Simulation summary

| Compound | Space group | Functional | Remark | Formation energy per atom [eV/atom] |
|---|---|---|---|---|
| strontium gold arsenide (Sr2AuAs) | No. 225 | DFT-PBEsol | - | -0.9 |
| hafnium zirconium ruthenium antimonide (HfZrRu2Sb2) | No. 115 | DFT-PBEsol | - | -0.5 |
| STe2Zn3 | No. 44 | DFT (r2SCAN) | - | -0.7 |
| AgF2H | No. 194 | DFT (LDA) | doubtful: it includes the strain energy of another functional's geometry | -1.4 |